Formula & Symmetry & System & Method & Defect formation energy at mid-gap under the most favorable growth conditions [eV] \\
\hline
Ag2Al2SeS3 & C2 & Al-site Cu (Cu_Al) & the study of a defect (r2SCAN, against HSE06's band edges) & 1.02 \\